DFT results

gas-phase dissociative ionization e⁻ + AlMe2(dmae) → AlMe(dmae)⁺ + CH3 + 2 e⁻, dmae: 2-dimethylaminoethoxo by r²SCAN-D4//ωB97X-D3(BJ) (remark: not checked against measurements) -> reaction threshold energy from thermochemistry at 0 K 8.41 eV
ZnInGaO4 (R3m), Ti on In's site by DD-RSH-CAM (remark: a further charge may be stable; this method missed its lab check) -> most positive stable charge state 1 e, lowest thermodynamically stable charge state 0.00 e
acetylacetone (enol) adsorbed on hydroxylated monoclinic ZrO2(-111), with 4.5 bridging OH per nm², undissociated, 0.75 molecules/nm² by ωB97M-V//r²SCAN+rVV10 (remark: not checked against measurements; at best metastable, as a reacted form is lower in r2SCAN+rVV10; a bond of the surface opens) -> adsorption energy E_ads (negative = exothermic) -1.49 eV
4H-SiC (P63mc), interstitial Ni, 4H polytype, charge +1, spin 1/2, about Cs symmetry, nucleus: Si with 4 C at 1.85 to 2.06 Å and 1 Ni at 2.22 Å, 2.22 Å from the atom with the most spin, mean of 2 alike by HSE06 (remark: the isotropic part lacks core polarization) -> ²⁹Si isotropic hf coupling (Axx + Ayy + Azz)/3 15.2 MHz, ²⁹Si anisotropic hyperfine parameter b (with A∥ = a + 2b) -1.49 MHz
heavily In-doped ZnO (P6₃mc) at a doping level of 8.8×10²⁰ cm⁻³ (2.08% of Zn replaced), neutral dopants in a periodic supercell, undoped r2SCAN lattice parameters, without SOC by LAK on r²SCAN geometries (remark: not checked against measurements) -> EF − EC (undoped host with the same number of electrons in jellium) 1.026 eV
Mo(110) (clean surface), reaction Hacac → acac* + H* (by O-H scission; Hacac = acetylacetone (enol)), A = 1.12 nm² per cell by optB88-vdW//r²SCAN+rVV10 (remark: not checked against measurements) -> adsorbed-product state energy with respect to the isolated reactants -3.25 eV
(111)-oriented bixbyite Y₂O₃ with a clean surface, ligand transfer O* + SOCl2 → O-SOCl* + Cl*, which hands Cl to a top Y atom (originally bonded to 5 O), surface area of 1.94 nm² per cell by r²SCAN+rVV10 (remark: not checked against measurements; a lower path may exist) -> activation energy from the adsorbed state 0.52 eV, ΔETS (relative to the separated reactants) -0.83 eV, barrier height for the reverse reaction 1.18 eV
Mn substituting for Ni at the (110) twin boundary in MnP-type NiSi, one solute atom per 0.68 nm² by r2SCAN (remark: not checked against measurements; the fracture surfaces are metastable) -> Rice-Wang change in work of separation per solute atom, solute at its most stable site on either fracture surface (negative if embrittling) -0.19 eV, change in ideal work of separation per area, solute in its most stable free-surface site on either side -0.04 J/m2, FS segregation energy of the solute from a substitutional site in bulk NiSi, minimum-energy site on either fracture surface (negative = bound) -0.33 eV